When substitutional W on the Zr site at a prismatic ⟨a⟩ edge dislocation in hexagonal Zr [P63/mmc] (1/3⟨11-20⟩(1-100) slip system, line direction ξ = [0001], 1 defect per 10.2 Å of line length) is calculated with PBEsol, the distance from W to its nearest atom (at the core) is 2.66 Å, the Löwdin charge of W (at the core) is -0.01 e, the distance of its best site from the core's centre is 1.6 Å and the excess Voronoi volume of its best site in the clean core is -4.2 %.